The reaction Hf(acnac)* + F* + Hacnac(g) → Hf(acnac)2* + HF(g) (acnac = 4-iminopent-2-en-2-olate) at a top Hf atom (originally bonded to 6 F; already out on the surface, 6.3 Å from its lattice site) on m-HfO$_2$($\bar{1}$11) fluorinated to 18.3 F per nm² (with surface reconstruction, 1.31 nm² surface cell) was studied in RPBE//r²SCAN+rVV10 (remark: not checked against measurements; the surface has many rebuilt forms, and lower ones may exist; the surface is metastable, as it has a lower form), where its reaction energy of ligand uptake equals 0.02 eV.

The reaction Zr(OiPr)3* + F* + iPrOH(g) → Zr(OiPr)4* + HF(g) at a top Zr atom (originally bonded to 6 F) on β-ZrF4(100) (1.54 nm² cell) was studied in RPBE//r²SCAN+rVV10 (remark: not checked against measurements; a state may be metastable), where its reaction energy of ligand uptake equals -0.20 eV.